First-principles data

a-InGaZnO4 model prepared by cooling at 3 K/ps, Ga atom (bonded to 4 O; 2.33 Å from the defect) at interstitial H (charge -1; as a hydroxyl; nearest metals Zn at 2.3 Å, Ga at 2.3 Å, In at 2.5 Å, Ga at 2.8 Å and In at 2.8 Å)
functional: LAK on r²SCAN geometries
remark: such values missed their lab check; a learned potential made the glass; it may ionize in a larger cell; metals trap two of the electrons, and in HSE06 such forms are almost never as stable as charge +1; the sign means little, as η is near 1
⁷¹Ga quadrupole coupling C_Q (eQV_zz/h): 11.5 MHz